Simulation summary

Crystal & Symmetry & Method & Remark & Mixing energy relative to Ba$_{3}$WO$_{6}$ and Sr$_{3}$WO$_{6}$ in the C2/m structure [meV atom⁻¹] \\
\hline
Ba$_{2}$SrWO$_{6}$ (barium strontium tungsten oxide) & No. 12 & AM05 & doubtful: it includes the strain energy of another functional's geometry & -53.43 \\